First-principles data

SrW<sub>4</sub>O<sub>12</sub> [Im-3m, cubic], neutral O self-interstitial, 34-atom host supercell, chemical potentials taken from the elemental phases | OFR2 (remark: doubtful: it includes the strain energy of another functional's geometry) | defect formation energy: 4.07 eV